First-principles data

r²SCAN gives the neutral Hf vacancy (site 1 of 2) in Hf3ZrO8 (Pmm2) (24-atom cell) a M_tot per cell of 4 μ_B and a largest local spin magnetic moment μ_spin of 0.752 μ_B.

GGA-PBEsol predicts that the (001) face of Ca2CuO3 (Immm) (6.0 Å film) has a surface energy γ of 0.85 J/m².